Computed values

r²SCAN+rVV10 gives the (010) surface of BaMn2O4 (P21/m) a surface energy of 0.55 J/m².
r²SCAN+rVV10 gives rhombohedral potassium barium iodide K4BaI6 (21-31) (R-3c) (remark: perhaps lowered by a distortion) a surface energy of 0.20 J/m².
r²SCAN gives the (10-17) surface of FeCo3Ge (R-3m) a surface energy of 2.09 J/m².
r²SCAN gives cubic calcium sulfide CaS (211) (F-43m) a surface energy of 0.70 J/m².
r²SCAN predicts that B2 MgAg (210) (Pm-3m) has a surface energy of 1.08 J/m².
r²SCAN gives the (010) surface of Cu2MgSiTeSe3 (Pmn21) a surface energy of 0.19 J/m².
r²SCAN predicts that hexagonal intermetallic ZrPtGa (10-12) (P-62c) has a surface energy of 1.76 J/m².
r²SCAN gives orthorhombic strontium gallium oxide Sr2Ga2O5 (100) (Pbca) a surface energy of 1.04 J/m².